Relaxed structures from a DFT study of W substituting for Al at the Σ5 (210)[001] symmetric tilt grain boundary in CsCl-type NiAl

They can include metastable forms and reference structures, such as a clean host or a free molecule. Learned potentials proposed many of the starting structures, and made any amorphous part.

A periodic cell (Al87Ni88W), relaxed in r2SCAN with the first 24 atoms held:
176
Lattice="5.7275 6.4036 0 -5.7275 6.4036 0 0 0 28.8485" pbc="T T T"
Al -2.148 4.396 0.746
Al 0.716 4.396 0.746
Al 3.58 4.396 0.746
Al 0.716 10.8 0.746
Ni -3.58 6.177 1.605
Ni -0.716 6.177 1.605
Ni 2.148 6.177 1.605
Ni 5.012 6.177 1.605
Al 0.716 1.721 1.888
Al -2.148 8.125 1.888
Al 0.716 8.125 1.888
Al 3.58 8.125 1.888
Ni -2.148 4.043 27.233
Ni 0.716 4.044 27.233
Ni 3.58 4.043 27.233
Ni 0.716 10.447 27.233
Al -0.716 2.226 28.099
Al -3.58 8.63 28.099
Al -0.716 8.63 28.099
Al 2.148 8.63 28.099
Ni -5.012 6.721 28.502
Ni -2.148 6.721 28.502
Ni 0.716 6.721 28.502
Ni 3.58 6.721 28.502
Ni -0.714 3.614 2.637
Ni 2.149 3.614 2.634
Ni -0.716 10.018 2.634
Ni 2.147 10.017 2.637
Al -2.148 5.536 3.385
Al 0.714 5.535 3.384
Al 3.58 5.536 3.383
Al 0.718 11.939 3.383
Ni -0.717 1.109 3.919
Ni -3.581 7.514 3.921
Ni -0.715 7.515 3.921
Ni 2.147 7.512 3.92
Al -2.148 2.984 4.568
Al 0.717 2.984 4.569
Al -2.148 9.387 4.569
Al 0.714 9.389 4.57
Ni -3.582 4.875 5.258
Ni -0.714 4.874 5.258
Ni 2.149 4.883 5.254
Ni -0.718 11.287 5.254
Al -5.009 6.821 5.862
Al -2.148 6.819 5.863
Al 0.712 6.82 5.862
Al 3.579 6.824 5.862
Ni -0.715 2.322 6.473
Ni -3.581 8.724 6.473
Ni -0.717 8.724 6.473
Ni 2.146 8.725 6.473
Al -2.149 4.253 7.157
Al 0.715 4.255 7.158
Al 3.579 4.255 7.159
Al 0.715 10.658 7.158
Ni -3.583 6.179 7.793
Ni -0.716 6.179 7.793
Ni 2.149 6.196 7.793
Ni 5.008 6.196 7.792
Al 0.711 1.707 8.421
Al -2.15 8.098 8.42
Al 0.718 8.11 8.421
Al 3.579 8.116 8.421
Ni 2.152 3.637 9.08
Ni -0.726 3.651 9.074
Ni -0.723 10.04 9.08
Ni 2.154 10.054 9.074
Al 0.721 5.548 9.731
Al -2.15 5.555 9.738
Al 3.578 5.561 9.732
Al 0.707 11.952 9.73
Ni -0.731 1.076 10.358
Ni -3.596 7.47 10.377
Ni -0.705 7.47 10.376
Ni 2.16 7.479 10.357
Al -2.15 3.006 10.968
Al 0.684 2.999 10.969
W -2.15 9.393 11.011
Al 0.744 9.402 10.969
Ni -3.579 4.894 11.689
Ni -0.722 4.894 11.689
Ni 2.142 4.871 11.711
Ni -0.713 11.275 11.711
Al -5.027 6.827 12.302
Al -2.15 6.83 12.33
Al 0.726 6.827 12.299
Al 3.578 6.82 12.301
Ni -0.747 2.347 12.827
Ni 2.085 2.348 12.832
Ni 2.174 8.749 12.828
Ni -0.656 8.751 12.833
Al -2.15 4.189 13.681
Al 0.699 4.167 13.699
Al 3.578 4.165 13.712
Al 0.728 10.572 13.699
Ni -3.601 6.083 14.095
Ni -0.698 6.084 14.094
Ni 2.14 6.084 14.091
Ni 5.012 6.084 14.091
Al -0.724 2.002 15.19
Al -3.598 8.393 15.203
Al -0.706 8.394 15.204
Al 2.145 8.406 15.191
Ni -2.152 6.613 16.033
Ni 3.575 6.611 16.037
Ni -5.03 6.614 16.054
Ni 0.727 6.614 16.054
Al -3.585 4.671 16.332
Al -0.719 4.671 16.332
Al 2.142 4.66 16.326
Al -0.719 11.064 16.326
Ni -2.153 2.778 17.087
Ni 0.698 2.773 17.089
Ni -2.153 9.176 17.071
Ni 0.724 9.177 17.09
Al -0.728 0.848 17.831
Al -3.585 7.251 17.824
Al -0.719 7.251 17.824
Al 2.152 7.252 17.832
Ni -2.151 5.28 18.36
Ni 0.717 5.272 18.363
Ni 3.576 5.266 18.355
Ni 0.708 11.675 18.363
Al -0.721 3.4 19.022
Al 2.145 3.394 19.016
Al -0.721 9.798 19.016
Al 2.146 9.804 19.022
Ni 0.711 1.499 19.698
Ni -2.151 7.899 19.7
Ni 0.714 7.903 19.698
Ni 3.576 7.906 19.709
Al -3.584 5.962 20.307
Al -0.717 5.962 20.308
Al 2.147 5.961 20.308
Al 5.006 5.961 20.308
Ni -2.15 4.059 20.925
Ni 0.716 4.058 20.923
Ni 3.577 4.053 20.922
Ni 0.711 10.461 20.923
Al -0.716 2.126 21.608
Al -3.582 8.527 21.606
Al -0.718 8.527 21.606
Al 2.144 8.529 21.608
Ni -5.014 6.591 22.242
Ni -2.15 6.588 22.242
Ni 0.715 6.591 22.242
Ni 3.578 6.592 22.242
Al -3.582 4.671 22.866
Al -0.716 4.671 22.866
Al 2.147 4.671 22.865
Al -0.718 11.075 22.865
Ni -2.149 2.736 23.522
Ni 0.716 2.736 23.523
Ni -2.149 9.138 23.522
Ni 0.714 9.14 23.523
Al -0.716 0.833 24.167
Al -3.581 7.235 24.167
Al -0.717 7.235 24.167
Al 2.147 7.236 24.167
Ni -2.149 5.323 24.8
Ni 0.716 5.322 24.801
Ni 3.579 5.324 24.8
Ni 0.715 11.725 24.8
Al -0.717 3.393 25.398
Al 2.147 3.393 25.398
Al -0.717 9.796 25.398
Al 2.148 9.796 25.398
Ni 0.715 1.505 26.108
Ni -2.148 7.909 26.108
Ni 0.716 7.908 26.108
Ni 3.58 7.909 26.107
Al -3.58 5.967 26.731
Al -0.716 5.967 26.731
Al 2.148 5.967 26.731
Al 5.011 5.967 26.731

A slab (Al87Ni88W), relaxed in r2SCAN with the first 24 atoms held:
176
Lattice="5.7275 6.4036 0 -5.7275 6.4036 0 0 0 40.62" pbc="T T F"
Ni -2.148 4.039 18.481
Ni 0.717 4.04 18.481
Ni 3.581 4.039 18.481
Ni 0.717 10.443 18.481
Al -0.716 2.218 19.343
Al -3.579 8.622 19.343
Al -0.715 8.622 19.343
Al 2.149 8.622 19.343
Ni -5.011 6.712 19.749
Ni -2.147 6.712 19.749
Ni 0.717 6.712 19.749
Ni 3.58 6.712 19.749
Al -2.148 4.391 20.841
Al 0.717 4.391 20.841
Al 3.581 4.391 20.841
Al 0.717 10.795 20.841
Ni -3.579 6.17 21.699
Ni -0.716 6.17 21.699
Ni 2.149 6.17 21.699
Ni 5.013 6.17 21.699
Al 0.717 1.718 21.979
Al -2.147 8.121 21.979
Al 0.717 8.121 21.979
Al 3.58 8.121 21.979
Al -0.721 1.968 6.498
Al -3.585 8.371 6.498
Al -0.721 8.371 6.498
Al 2.142 8.371 6.498
Ni -5.017 6.62 7.209
Ni -2.153 6.62 7.209
Ni 0.71 6.62 7.209
Ni 3.574 6.62 7.209
Al -3.585 4.711 7.619
Al -0.721 4.711 7.619
Al 2.142 4.71 7.619
Al -0.721 11.114 7.619
Ni -2.154 2.817 8.29
Ni 0.71 2.817 8.29
Ni -2.154 9.221 8.29
Ni 0.71 9.221 8.29
Al -0.721 0.85 9.042
Al -3.584 7.254 9.041
Al -0.721 7.254 9.042
Al 2.143 7.254 9.042
Ni -2.152 5.293 9.626
Ni 0.712 5.293 9.626
Ni 3.576 5.293 9.626
Ni 0.712 11.696 9.626
Al -0.72 3.388 10.252
Al 2.144 3.388 10.252
Al -0.719 9.791 10.252
Al 2.144 9.791 10.252
Ni 0.712 1.477 10.947
Ni -2.151 7.881 10.947
Ni 0.712 7.88 10.947
Ni 3.576 7.88 10.948
Al -3.582 5.949 11.553
Al -0.719 5.949 11.553
Al 2.145 5.949 11.553
Al 5.009 5.949 11.553
Ni -2.15 4.031 12.175
Ni 0.714 4.031 12.175
Ni 3.577 4.03 12.175
Ni 0.714 10.434 12.176
Al -0.718 2.106 12.847
Al -3.582 8.51 12.847
Al -0.718 8.51 12.847
Al 2.146 8.51 12.847
Ni -5.013 6.576 13.492
Ni -2.149 6.576 13.492
Ni 0.714 6.576 13.492
Ni 3.578 6.576 13.492
Al -3.581 4.659 14.109
Al -0.717 4.659 14.109
Al 2.147 4.659 14.109
Al -0.717 11.063 14.109
Ni -2.148 2.73 14.759
Ni 0.715 2.73 14.76
Ni -2.148 9.133 14.759
Ni 0.716 9.134 14.76
Al -0.716 0.829 15.414
Al -3.58 7.232 15.414
Al -0.716 7.232 15.414
Al 2.148 7.232 15.414
Ni -2.148 5.319 16.038
Ni 0.716 5.319 16.037
Ni 3.58 5.32 16.037
Ni 0.716 11.722 16.037
Al -0.716 3.388 16.643
Al 2.148 3.388 16.643
Al -0.716 9.792 16.643
Al 2.148 9.791 16.643
Ni 0.716 1.502 17.354
Ni -2.148 7.905 17.354
Ni 0.716 7.905 17.354
Ni 3.58 7.905 17.354
Al -3.579 5.962 17.973
Al -0.715 5.962 17.974
Al 2.148 5.962 17.973
Al 5.012 5.962 17.973
Ni -0.715 3.611 22.733
Ni 2.149 3.609 22.731
Ni -0.715 10.012 22.731
Ni 2.149 10.014 22.734
Al -2.147 5.534 23.483
Al 0.716 5.535 23.483
Al 3.58 5.536 23.482
Al 0.717 11.939 23.483
Ni -0.716 1.115 24.015
Ni -3.579 7.52 24.011
Ni -0.716 7.52 24.011
Ni 2.147 7.518 24.015
Al -2.148 2.986 24.679
Al 0.715 2.987 24.674
Al -2.148 9.392 24.671
Al 0.717 9.39 24.674
Ni -3.582 4.885 25.361
Ni -0.715 4.885 25.361
Ni 2.149 4.884 25.358
Ni -0.718 11.288 25.358
Al -5.012 6.829 25.956
Al -2.149 6.827 25.953
Al 0.714 6.83 25.956
Al 3.578 6.828 25.958
Ni -0.713 2.325 26.599
Ni -3.576 8.737 26.587
Ni -0.722 8.737 26.588
Ni 2.142 8.729 26.6
Al -2.15 4.252 27.267
Al 0.714 4.255 27.262
Al 3.578 4.261 27.264
Al 0.715 10.659 27.263
Ni -3.58 6.188 27.876
Ni -0.72 6.189 27.876
Ni 2.143 6.193 27.89
Ni 5.014 6.194 27.89
Al 0.723 1.703 28.529
Al -2.15 8.108 28.527
Al 0.704 8.106 28.529
Al 3.577 8.104 28.528
Ni -0.711 3.604 29.18
Ni 2.147 3.634 29.175
Ni -0.72 10.037 29.175
Ni 2.139 10.008 29.18
Al -2.151 5.541 29.8
Al 0.705 5.55 29.806
Al 3.577 5.555 29.811
Al 0.721 11.953 29.806
Ni -0.713 1.06 30.454
Ni -3.562 7.459 30.468
Ni -0.74 7.458 30.468
Ni 2.139 7.464 30.455
Al -2.151 2.981 31.111
Al 0.725 2.986 31.117
Al -2.151 9.409 31.106
Al 0.7 9.389 31.117
Ni -3.568 4.908 31.704
Ni -0.734 4.908 31.706
Ni 2.138 4.929 31.7
Ni -0.714 11.333 31.7
Al -5.009 6.878 32.406
Al 0.706 6.879 32.407
Al 3.576 6.874 32.398
W -2.151 6.84 32.501
Ni -0.726 2.401 32.982
Ni -3.548 8.807 33.001
Ni -0.757 8.809 33.001
Ni 2.151 8.805 32.982
Al 0.716 4.277 33.721
Al 3.576 4.303 33.718
Al 0.709 10.68 33.721
Al -2.152 4.253 33.771
Ni 2.128 6.188 34.144
Ni 5.025 6.188 34.143
Ni -3.605 6.185 34.237
Ni -0.699 6.184 34.238

A slab (Al87Ni88W), relaxed in r2SCAN with the first 24 atoms held:
176
Lattice="5.7275 6.4036 0 -5.7275 6.4036 0 0 0 40.62" pbc="T T F"
Ni -2.148 4.039 18.481
Ni 0.717 4.04 18.481
Ni 3.581 4.039 18.481
Ni 0.717 10.443 18.481
Al -0.716 2.218 19.343
Al -3.579 8.622 19.343
Al -0.715 8.622 19.343
Al 2.149 8.622 19.343
Ni -5.011 6.712 19.749
Ni -2.147 6.712 19.749
Ni 0.717 6.712 19.749
Ni 3.58 6.712 19.749
Al -2.148 4.391 20.841
Al 0.717 4.391 20.841
Al 3.581 4.391 20.841
Al 0.717 10.795 20.841
Ni -3.579 6.17 21.699
Ni -0.716 6.17 21.699
Ni 2.149 6.17 21.699
Ni 5.013 6.17 21.699
Al 0.717 1.718 21.979
Al -2.147 8.121 21.979
Al 0.717 8.121 21.979
Al 3.58 8.121 21.979
Al -3.606 8.396 6.434
Al -0.72 8.403 6.436
Al 2.17 8.396 6.435
Al -0.718 1.993 6.482
Ni -5.039 6.617 7.163
Ni -2.219 6.638 7.187
Ni 0.781 6.639 7.185
Ni 3.603 6.617 7.163
Al -3.603 4.709 7.589
Al -0.718 4.724 7.613
Al 2.165 4.71 7.589
Al -0.719 11.094 7.595
Ni -2.135 2.833 8.27
Ni 0.699 2.833 8.271
Ni -2.189 9.182 8.283
Ni 0.75 9.182 8.279
Al -0.718 0.853 9.021
W -0.719 7.231 8.989
Al -3.641 7.258 9.024
Al 2.203 7.26 9.023
Ni -2.179 5.315 9.602
Ni 0.742 5.317 9.604
Ni 3.598 5.29 9.618
Ni 0.694 11.692 9.617
Al -0.718 3.403 10.244
Al -0.717 9.789 10.24
Al 2.141 3.393 10.253
Al 2.149 9.794 10.252
Ni -2.168 7.88 10.911
Ni 0.732 7.876 10.911
Ni 0.694 1.485 10.953
Ni 3.599 7.888 10.951
Al -3.592 5.947 11.553
Al -0.719 5.943 11.555
Al 2.158 5.947 11.553
Al 5.011 5.946 11.551
Ni -2.15 4.026 12.181
Ni 0.715 4.027 12.182
Ni 3.584 4.03 12.183
Ni 0.71 10.434 12.182
Al -3.583 8.509 12.848
Al -0.717 8.501 12.834
Al 2.149 8.508 12.847
Al -0.717 2.108 12.856
Ni -5.013 6.575 13.496
Ni -2.151 6.575 13.493
Ni 0.718 6.575 13.493
Ni 3.58 6.574 13.496
Al -3.578 4.657 14.111
Al -0.717 4.659 14.111
Al 2.145 4.657 14.111
Al -0.716 11.061 14.111
Ni -2.151 2.722 14.762
Ni 0.719 2.722 14.763
Ni -2.144 9.13 14.758
Ni 0.712 9.13 14.757
Al -0.716 0.825 15.419
Al -3.577 7.228 15.416
Al -0.716 7.225 15.413
Al 2.145 7.228 15.416
Ni -2.149 5.313 16.041
Ni 0.717 5.314 16.041
Ni 3.581 5.315 16.038
Ni 0.715 11.719 16.038
Al -0.716 3.387 16.644
Al 2.149 3.386 16.644
Al -0.715 9.79 16.643
Al 2.147 9.789 16.644
Ni 0.719 1.502 17.351
Ni -2.145 7.905 17.354
Ni 0.714 7.904 17.354
Ni 3.577 7.905 17.351
Al -3.578 5.962 17.974
Al -0.715 5.96 17.974
Al 2.148 5.962 17.973
Al 5.012 5.963 17.974
Ni -0.715 3.61 22.731
Ni 2.149 3.61 22.73
Ni -0.715 10.013 22.731
Ni 2.149 10.013 22.73
Al -2.148 5.536 23.484
Al 0.717 5.536 23.484
Al 3.581 5.535 23.484
Al 0.717 11.939 23.484
Ni -0.716 1.116 24.012
Ni -3.58 7.519 24.012
Ni -0.716 7.519 24.012
Ni 2.148 7.519 24.012
Al -2.148 2.991 24.673
Al 0.716 2.991 24.673
Al -2.148 9.395 24.674
Al 0.716 9.395 24.674
Ni -3.581 4.89 25.366
Ni -0.716 4.89 25.365
Ni 2.148 4.89 25.366
Ni -0.716 11.293 25.366
Al -5.013 6.833 25.958
Al -2.149 6.833 25.958
Al 0.715 6.833 25.958
Al 3.579 6.833 25.958
Ni -0.717 2.336 26.588
Ni -3.581 8.739 26.587
Ni -0.717 8.739 26.588
Ni 2.147 8.739 26.587
Al -2.149 4.259 27.27
Al 0.714 4.259 27.27
Al 3.578 4.258 27.271
Al 0.714 10.662 27.271
Ni -3.582 6.197 27.89
Ni -0.718 6.197 27.889
Ni 2.146 6.197 27.889
Ni 5.01 6.196 27.89
Al 0.714 1.712 28.523
Al -2.15 8.116 28.523
Al 0.714 8.116 28.523
Al 3.578 8.116 28.523
Ni -0.718 3.622 29.194
Ni 2.145 3.622 29.193
Ni -0.718 10.026 29.194
Ni 2.145 10.026 29.193
Al -2.151 5.55 29.807
Al 0.713 5.551 29.807
Al 3.577 5.55 29.807
Al 0.713 11.954 29.807
Ni -0.719 1.065 30.437
Ni -3.583 7.468 30.437
Ni -0.719 7.468 30.437
Ni 2.145 7.468 30.437
Al -2.151 2.991 31.123
Al 0.712 2.991 31.123
Al -2.151 9.395 31.123
Al 0.712 9.395 31.123
Ni -3.584 4.918 31.706
Ni -0.72 4.918 31.706
Ni 2.144 4.918 31.706
Ni -0.72 11.321 31.706
Al -5.015 6.88 32.379
Al -2.151 6.88 32.379
Al 0.712 6.88 32.379
Al 3.576 6.88 32.379
Ni -0.72 2.392 32.997
Ni -3.583 8.796 32.997
Ni -0.72 8.796 32.997
Ni 2.144 8.796 32.997
Al -2.151 4.279 33.719
Al 0.713 4.279 33.719
Al 3.576 4.279 33.719
Al 0.712 10.683 33.719
Ni -3.583 6.192 34.122
Ni -0.72 6.192 34.122
Ni 2.144 6.192 34.122
Ni 5.007 6.192 34.122

A slab (Al87Ni88W), relaxed in r2SCAN with the first 24 atoms held:
176
Lattice="5.7275 6.4036 0 -5.7275 6.4036 0 0 0 40.62" pbc="T T F"
Ni -2.148 4.039 18.481
Ni 0.717 4.04 18.481
Ni 3.581 4.039 18.481
Ni 0.717 10.443 18.481
Al -0.716 2.218 19.343
Al -3.579 8.622 19.343
Al -0.715 8.622 19.343
Al 2.149 8.622 19.343
Ni -5.011 6.712 19.749
Ni -2.147 6.712 19.749
Ni 0.717 6.712 19.749
Ni 3.58 6.712 19.749
Al -2.148 4.391 20.841
Al 0.717 4.391 20.841
Al 3.581 4.391 20.841
Al 0.717 10.795 20.841
Ni -3.579 6.17 21.699
Ni -0.716 6.17 21.699
Ni 2.149 6.17 21.699
Ni 5.013 6.17 21.699
Al 0.717 1.718 21.979
Al -2.147 8.121 21.979
Al 0.717 8.121 21.979
Al 3.58 8.121 21.979
Al -0.721 1.968 6.498
Al -3.585 8.372 6.498
Al -0.721 8.372 6.498
Al 2.142 8.372 6.498
Ni -5.017 6.62 7.208
Ni -2.153 6.62 7.208
Ni 0.711 6.62 7.208
Ni 3.574 6.62 7.208
Al -3.585 4.711 7.619
Al -0.721 4.711 7.619
Al 2.142 4.711 7.619
Al -0.721 11.114 7.619
Ni -2.153 2.818 8.29
Ni 0.71 2.818 8.29
Ni -2.154 9.221 8.29
Ni 0.71 9.221 8.29
Al -0.721 0.851 9.041
Al -3.585 7.254 9.041
Al -0.721 7.254 9.041
Al 2.143 7.254 9.041
Ni -2.152 5.293 9.626
Ni 0.712 5.293 9.626
Ni 3.576 5.293 9.626
Ni 0.712 11.697 9.626
Al -0.72 3.388 10.252
Al 2.144 3.388 10.252
Al -0.72 9.792 10.252
Al 2.144 9.792 10.252
Ni 0.712 1.477 10.947
Ni -2.151 7.881 10.947
Ni 0.712 7.881 10.947
Ni 3.576 7.881 10.947
Al -3.583 5.949 11.553
Al -0.719 5.949 11.553
Al 2.145 5.949 11.553
Al 5.009 5.949 11.553
Ni -2.15 4.031 12.175
Ni 0.714 4.031 12.175
Ni 3.577 4.031 12.175
Ni 0.714 10.435 12.175
Al -0.718 2.107 12.847
Al -3.582 8.51 12.847
Al -0.718 8.511 12.847
Al 2.146 8.51 12.847
Ni -5.013 6.576 13.492
Ni -2.149 6.576 13.491
Ni 0.715 6.576 13.492
Ni 3.579 6.576 13.492
Al -3.581 4.659 14.109
Al -0.717 4.66 14.109
Al 2.146 4.66 14.109
Al -0.717 11.063 14.109
Ni -2.148 2.73 14.759
Ni 0.715 2.73 14.759
Ni -2.148 9.134 14.76
Ni 0.715 9.134 14.759
Al -0.716 0.829 15.414
Al -3.58 7.233 15.414
Al -0.716 7.233 15.414
Al 2.147 7.232 15.414
Ni -2.148 5.319 16.037
Ni 0.715 5.32 16.038
Ni 3.58 5.319 16.037
Ni 0.716 11.723 16.038
Al -0.716 3.388 16.643
Al 2.148 3.389 16.643
Al -0.715 9.792 16.643
Al 2.148 9.792 16.642
Ni 0.716 1.502 17.355
Ni -2.148 7.906 17.353
Ni 0.716 7.905 17.354
Ni 3.58 7.905 17.353
Al -3.579 5.963 17.973
Al -0.716 5.963 17.974
Al 2.148 5.962 17.973
Al 5.012 5.962 17.973
Ni -0.715 3.609 22.731
Ni 2.149 3.61 22.731
Ni -0.714 10.013 22.73
Ni 2.149 10.012 22.731
Al -2.147 5.535 23.485
Al 0.715 5.535 23.482
Al 3.581 5.535 23.482
Al 0.718 11.938 23.482
Ni -0.715 1.113 24.011
Ni -3.579 7.519 24.014
Ni -0.717 7.519 24.014
Ni 2.147 7.516 24.012
Al -2.148 2.988 24.671
Al 0.716 2.989 24.673
Al -2.148 9.392 24.673
Al 0.716 9.392 24.673
Ni -3.58 4.884 25.366
Ni -0.717 4.885 25.366
Ni 2.148 4.888 25.359
Ni -0.716 11.291 25.359
Al -5.011 6.828 25.957
Al -2.149 6.828 25.962
Al 0.713 6.828 25.957
Al 3.579 6.831 25.952
Ni -0.718 2.331 26.584
Ni -3.583 8.734 26.586
Ni -0.715 8.733 26.586
Ni 2.148 8.734 26.584
Al -2.149 4.254 27.271
Al 0.716 4.255 27.267
Al 3.578 4.252 27.263
Al 0.713 10.658 27.267
Ni -3.585 6.184 27.895
Ni -0.715 6.184 27.894
Ni 2.151 6.198 27.88
Ni 5.004 6.198 27.88
Al 0.713 1.707 28.521
Al -2.15 8.102 28.521
Al 0.714 8.111 28.521
Al 3.578 8.121 28.522
Ni -0.715 3.626 29.196
Ni 2.148 3.615 29.182
Ni -0.722 10.018 29.182
Ni 2.143 10.029 29.195
Al -2.151 5.54 29.823
Al 0.727 5.546 29.803
Al 3.577 5.552 29.793
Al 0.699 11.949 29.803
Ni -0.732 1.08 30.442
Ni -3.593 7.449 30.436
Ni -0.708 7.449 30.436
Ni 2.157 7.484 30.442
Al -2.151 3.005 31.129
Al 0.727 2.988 31.12
Al -2.152 9.353 31.103
Al 0.699 9.392 31.12
Ni -3.617 4.908 31.722
Ni -0.685 4.908 31.723
Ni 2.202 4.891 31.721
Ni -0.778 11.293 31.721
Al -5.034 6.858 32.362
Al -2.152 6.855 32.379
Al 0.731 6.858 32.363
Al 3.577 6.904 32.409
Ni -0.69 2.404 32.986
Ni -3.557 8.782 33.036
Ni -0.747 8.782 33.034
Ni 2.117 8.807 32.987
Al -2.151 4.293 33.698
W 3.575 4.339 33.684
Al 0.73 4.265 33.784
Al 0.694 10.668 33.783
Ni -3.607 6.201 34.114
Ni -0.697 6.202 34.113
Ni 2.131 6.208 34.187
Ni 5.022 6.207 34.188
